First-principles data

Na3AgO2 (R-3m, #166) / DFT (PBEsol) / ρ 2.954 g/cm³ / mean nearest-neighbour distance 2.084 Å / lattice parameter a 7.196 Å / c-axis length 7.853 Å / average of the 2 shortest interatomic distances from the Na site 2.167 Å
ordered Ga0.5Al0.5Sb (R3m, #160) / r²SCAN+D4 / K0 56 GPa